Compound; Case; Theory; Remark; Migration energy of the Al interstitial or interstitialcy along [1̄01] [eV]; Migration energy of the Al interstitial or interstitialcy along [12̄1] [eV]
Al diffusion along the coincidence interface of Cu(111) with Al-terminated α-Al2O3(0001); matched at 13:4 surface cells, rotated by 13.9°, Al2O3 strained by -4.2% and -4.2%; RPBE; "the same calculation in r2SCAN missed its lab check; an idealized interface; the cell's two interfaces act on each other across the thin layer"; 1.37; 1.37